tetragonal Ti2Co [I4/mcm] / LDA / average DOS within approximately ±0.2 eV of the Fermi level: 1.307 states/eV per atom
tetragonal HfPd2In [P4/mmm], +1.5% uniaxial strain along [100], other dimensions held / MS-PBEl / average DOS within approximately ±0.2 eV of the Fermi level: 0.479 states/eV per atom / average v_F: 4.320 10⁵ m/s / total energy per atom referenced to zero strain: 2.020 meV/atom / axial stress under uniaxial loading (tensile positive): 2.434 GPa
B1 YTe / r²SCAN / average DOS within approximately ±0.2 eV of the Fermi level: 0.569 states/eV per atom / average v_F: 8.007 10⁵ m/s / G_VRH: 25.92 GPa / VRH Young's modulus: 68.83 GPa / C11: 165.8 GPa / C12: 16.91 GPa
trigonal BaIrRhO6 [P312], at 2 GPa / r²SCAN (remark: doubtful: the average over energy may be far from the value at the Fermi level itself, and can even change the other way) / average DOS within approximately ±0.2 eV of the Fermi level: 0.479 states/eV per atom
trigonal ZrNbSe2Te2 [P-3m1], on the lattice of ZrTiSe2Te2 / r2SCAN+rVV10 / average DOS within approximately ±0.2 eV of the Fermi level: 0.592 states/eV per atom
trigonal LiSmAu2P2 [P-3m1] / BEEF-vdW / average DOS within approximately ±0.2 eV of the Fermi level: 1.329 states/eV per atom / degree of spin polarisation around E_F: 84.39 % / maximum site-projected spin moment: 5.375 Bohr magnetons
V4W4Sn [Imm2] / r²SCAN / average DOS within approximately ±0.2 eV of the Fermi level: 0.928 states/eV per atom
hexagonal Hf6CoSe2 [P-62m], +0.8% uniaxial strain along [1-100] / OFR2 / average DOS within approximately ±0.2 eV of the Fermi level: 0.520 states/eV per atom